Simulation summary

At the DFT-r2SCAN level, Ga$_2$(HPO$_3$)$_3$·4H$_2$O in No. 4 shows an avg. Bader charge (Ga) of 2.13 e, an avg. Bader charge (H) of 0.31 e, an avg. Bader charge (P) of 3.69 e and an avg. Bader charge (O) of -1.44 e.

According to DFT-r2SCAN, YMgZn in No. 194 has an avg. Bader charge (Y) of 1.41 e, an avg. Bader charge (Mg) of 1.03 e and an avg. Bader charge (Zn) of -2.44 e.

According to DFT-r2SCAN, Zr$_3$RhIr$_2$Zn$_3$ in No. 189 has an avg. Bader charge (Zr) of 1.65 e, an avg. Bader charge (Rh) of -1.08 e, an avg. Bader charge (Ir) of -1.86 e and an avg. Bader charge (Zn) of -0.05 e.

At the DFT-r2SCAN level, Ba2Ag5Ga4 in C2/m shows an avg. Bader charge (Ba) of 1.28 e, an avg. Bader charge (Ag) of -0.37 e and an avg. Bader charge (Ga) of -0.17 e.

According to DFT-r2SCAN, ZnP$_3$O$_9$ in No. 9 has an avg. Bader charge (Zn) of 1.57 e, an avg. Bader charge (P) of 3.89 e and an avg. Bader charge (O) of -1.47 e.

According to DFT-r2SCAN, Mg$_3$Ag$_4$In$_2$ in No. 164 has an avg. Bader charge (Mg) of 1.55 e, an avg. Bader charge (Ag) of -1.00 e and an avg. Bader charge (In) of -0.33 e.

According to DFT-r2SCAN, VW$_4$Si$_{10}$ in No. 139 has an avg. Bader charge (V) of 0.88 e, an avg. Bader charge (W) of 0.11 e and an avg. Bader charge (Si) of -0.13 e.

According to r²SCAN+rVV10, SnSeS in No. 31 has an avg. Bader charge (Sn) of 1.53 e, an avg. Bader charge (Se) of -0.68 e and an avg. Bader charge (S) of -0.85 e.